Crystal & Case & Theory & Remark & Energy relative to the wurtzite film [meV per formula unit] \\
\hline
layered hexagonal GaN alloyed with In (8.33% of the cation sublattice), flat layers imposed & epitaxially strained to the (0001) plane of the wurtzite phase at -3% biaxial strain, single Ga$_{44}$In$_{4}$N$_{48}$ SQS & r2SCAN & not checked against measurements & 659.4 \\
layered hexagonal (held flat) GaN with Mg on 16.7% of the cation sites and Hf on 16.7% of the cation sites & clamped to the wurtzite phase's (0001) plane at -2% biaxial strain, one quasi-random Ga32Mg8Hf8N48 cell & r2SCAN & not checked against measurements & 455.9 \\
layered hexagonal ZnO alloyed with Be (8.33% of the cation sublattice), flat layers imposed & epitaxially strained to the (0001) plane of the wurtzite phase at -1% biaxial strain, single Zn$_{44}$Be$_{4}$O$_{48}$ SQS & r2SCAN & not checked against measurements & 281.6 \\
layered hexagonal GaN alloyed with Gd (33.3% of the cation sublattice), flat layers imposed & epitaxially strained to the (0001) plane of the wurtzite phase at -2% biaxial strain, single Ga$_{32}$Gd$_{16}$N$_{48}$ SQS & r2SCAN+rVV10 & not checked against measurements & 407.5 \\
(Ca, Ti) co-doped layered hexagonal AlN with 8.33% Ca and 8.33% Ti on the cation sites, layers held flat & epitaxially strained to the (0001) plane of the wurtzite phase at +1% biaxial strain, single Al$_{40}$Ca$_{4}$Ti$_{4}$N$_{48}$ SQS & r2SCAN & not checked against measurements & 304.6 \\
(Ca, Zr) co-doped layered hexagonal AlN with 8.33% Ca and 8.33% Zr on the cation sites, layers held flat & epitaxially strained to the (0001) plane of the wurtzite phase at 0% biaxial strain, single Al$_{40}$Ca$_{4}$Zr$_{4}$N$_{48}$ SQS & LDA & not checked against measurements & 323.0 \\
(Ca, Hf) co-doped layered hexagonal GaN with 16.7% Ca and 16.7% Hf on the cation sites, layers held flat & epitaxially strained to the (0001) plane of the wurtzite phase at 0% biaxial strain, single Ga$_{32}$Ca$_{8}$Hf$_{8}$N$_{48}$ SQS & HSE06 on r2SCAN+rVV10 geometries & not checked against measurements & 343.4 \\
(Mg, Ti) co-doped layered hexagonal AlN with 16.7% Mg and 16.7% Ti on the cation sites, layers held flat & epitaxially strained to the (0001) plane of the wurtzite phase at +1% biaxial strain, single Al$_{32}$Mg$_{8}$Ti$_{8}$N$_{48}$ SQS & PBEsol & not checked against measurements & 154.7 \\